Within DFT (PBEsol), Fe<sub>4</sub>MnN<sub>5</sub> (I-4m2) is found to have a shear modulus of 62 GPa and a Young's modulus of 174 GPa.
VNbP<sub>2</sub>S<sub>6</sub> (C2) was studied in DFT (r2SCAN), where its largest atomic moment equals 2.12 μB and its magnetisation equals 0.00 T.
Within r2SCAN+U, CuCdO2 (Cmme) is found to have a bulk modulus of 149 GPa.
Within DFT (r2SCAN), the (110) surface plane of PtMg (P2<sub>1</sub>3) is found to have a surface energy of 1.37 J/m2.
PdMg<sub>2</sub>F<sub>6</sub> (P-31m) was studied in DFT (r2SCAN), where its largest atomic moment equals 1.47 μB, its magnetisation equals 0.00 T and its lead of parallel spins over the best other order equals -6 meV per magnetic atom.
Within DFT (r2SCAN), InGa5N4 (Cm) is found to have a formation energy of -0.50 eV/atom.
Cd<sub>4</sub>As<sub>2</sub>IF (I-42m) was studied in r2SCAN+rVV10, where its magnetic moment equals 0.00 μB/atom.
Within DFT (r2SCAN), the (100) surface plane of Ti<sub>2</sub>GaSbO<sub>8</sub> (Immm) is found to have an ionization potential of 7.79 eV.
Within r2SCAN, by a search for non-collinear orders, BaMn3S4 (P3121) is found to have a net moment with spins free to turn of 0.83 μB per formula unit.
AgSbTe (Pnma) was studied in r2SCAN+rVV10, where its shear modulus equals 9 GPa and its Young's modulus equals 26 GPa.
Fe<sub>4</sub>MgO<sub>5</sub> (P-1) was studied in r2SCAN+U, where its magnetic moment equals 0.00 μB/atom.
Ga2O2(SeO3) (C2/m) was studied in r2SCAN+rVV10, where its density equals 5.23 g/cm³, its energy above competing phases equals 33 meV/atom and its cohesive energy equals 4.48 eV/atom.